When the (11-20) surface of monoclinic AlGa4As5 in Cm (t_film = 6.0 Å) is calculated with SevenNet-0+D3(BJ) (machine-learned potential), the surface energy γ is 0.81 J m⁻². When the (100) surface of orthorhombic InScYN3 in Imm2 (t_film = 8.4 Å) is calculated with PBE, the surface energy γ is 2.10 J m⁻². We ran LDA on the (100) surface of tetragonal hafnium dioxide in P42/nmc (t_film = 3.6 Å) (remark: doubtful: it includes the strain energy of another functional's geometry) and found that its surface energy γ is 1.23 J m⁻². We ran vdW-DF-cx on the (101) surface of tetragonal Co2SrAs2 in I4/mmm (t_film = 7.5 Å) (remark: doubtful: it includes the strain energy of another functional's geometry) and found that its surface energy γ is 1.26 J m⁻². We ran PBEsol on the (11-20) surface of Ga5PAs4 in R3m (7.9 Å film) and found that its surface energy γ is 0.70 J m⁻². We ran PBEsol on the (100) surface of rutile-type chromium(IV) oxide (t_film = 11.0 Å) and found that its surface energy γ is 1.14 J m⁻². When the (100) surface of monoclinic lanthanum lutetium oxide in P21/m (t_film = 11.9 Å) is calculated with MACE-MPA-0 (machine-learned potential), the surface energy γ is 0.63 J m⁻². We ran r2SCAN on the (11-20) surface of hexagonal NbCrC2 in P-6m2 (t_film = 8.7 Å) (remark: doubtful) and found that its surface energy γ is 2.77 J m⁻². When the (110) surface of orthorhombic IrMnB4 in Pmm2 (t_film = 9.7 Å) is calculated with PET-OMat-S (machine-learned potential), the surface energy γ is 1.78 J m⁻². When the (101) surface of BaCu2As2 in I4/mmm (3.9 Å film) is calculated with PBEsol, the surface energy γ is 0.75 J m⁻². We ran PBEsol on the (11-20) surface of rhombohedral NbZrC2 in R-3m (t_film = 8.0 Å) and found that its surface energy γ is 3.37 J m⁻². When the (11-20) surface of rhombohedral digallium trisulfide in R-3 (t_film = 12.4 Å) is calculated with r2SCAN (remark: doubtful: the cells may differ in a second way, such as a distortion that only some of them made, so their differences needn't come from the stated change), the surface energy γ is -0.22 J m⁻². We ran PBEsol on the (11-20) surface of WC-type vanadium(III) nitride in P-6m2 (t_film = 9.5 Å) and found that its surface energy γ is 3.66 J m⁻². When the (111) surface of cubic Fe3Ge in Pm-3m (t_film = 6.2 Å) is calculated with PBEsol, the surface energy γ is 1.86 J m⁻². When the (110) surface of tetragonal niobium monophosphide in I41md (t_film = 4.7 Å) is calculated with PBEsol, the surface energy γ is 2.31 J m⁻². When the (010) surface of orthorhombic titanium digermanide in Immm (t_film = 3.5 Å) is calculated with r2SCAN (remark: doubtful: it includes the strain energy of another functional's geometry), the surface energy γ is 0.99 J m⁻². When the (100) surface of orthorhombic CrGeTe2 in Pnnm (t_film = 13.6 Å) is calculated with LDA (remark: doubtful: it includes the strain energy of another functional's geometry), the surface energy γ is 0.58 J m⁻². When the (100) surface of monoclinic Cu2NI in C2 (t_film = 4.7 Å) is calculated with PET-OMAD-S (machine-learned potential), the surface energy γ is 0.50 J m⁻². We ran r2SCAN on the (100) surface of Ga2BAsSb2 in Imm2 (5.9 Å film) (remark: doubtful: it includes the strain energy of another functional's geometry) and found that its surface energy γ is 0.56 J m⁻². When the (11-20) surface of rhombohedral RbO3Br in R3m (t_film = 12.3 Å) is calculated with PBEsol, the surface energy γ is 0.17 J m⁻². When the (100) surface of monoclinic Ni4ReMo in C2/m (t_film = 7.6 Å) is calculated with PET-OMat-S (machine-learned potential), the surface energy γ is 2.42 J m⁻². We ran SevenNet-l3i5 (machine-learned potential) on the (11-20) surface of rhombohedral SnGeSe2 in R3m (t_film = 6.2 Å) and found that its surface energy γ is 0.37 J m⁻². We ran PBEsol on the (100) surface of orthorhombic SiWO4 in Cmmm (t_film = 12.7 Å) and found that its surface energy γ is 1.38 J m⁻². When the (001) surface of orthorhombic Cu2NiCo2 in Immm (t_film = 6.2 Å) is calculated with MACE-MPA-0 (machine-learned potential), the surface energy γ is 2.77 J m⁻². We ran LDA on the (111) surface of fluorite-type cobalt disilicide in Fm-3m (t_film = 9.2 Å) (remark: doubtful: it includes the strain energy of another functional's geometry) and found that its surface energy γ is 1.85 J m⁻². When the (111) surface of Cu in Fm-3m (12.6 Å film) is calculated with r2SCAN (remark: doubtful: it includes the strain energy of another functional's geometry), the surface energy γ is 1.51 J m⁻². Experimentally, Cu (Fm-3m) has a mean surface energy of 1.65 J/m². We ran r2SCAN on the (11-20) surface of C3Si5 in R3m (6.4 Å film) (remark: doubtful: it includes the strain energy of another functional's geometry) and found that its surface energy γ is 1.62 J m⁻². We ran PBEsol on the (11-20) surface of moncheite (platinum ditelluride) (t_film = 10.1 Å) (remark: doubtful: it includes the strain energy of another functional's geometry) and found that its surface energy γ is 0.89 J m⁻². We ran LDA on the (100) surface of ε-SnAg3 (t_film = 7.2 Å) (remark: doubtful: it includes the strain energy of another functional's geometry) and found that its surface energy γ is 0.94 J m⁻². We ran PBEsol on the (110) surface of cubic HgY in Pm-3m (t_film = 13.0 Å) and found that its surface energy γ is 1.02 J m⁻². We ran r2SCAN on the (100) surface of tetragonal Fe2CaP2 in I4/mmm (t_film = 7.6 Å) (remark: doubtful: it includes the strain energy of another functional's geometry) and found that its surface energy γ is 1.72 J m⁻². When the (111) surface of YPb3 in Pm-3m (14.1 Å film) is calculated with r2SCAN, the surface energy γ is 0.42 J m⁻².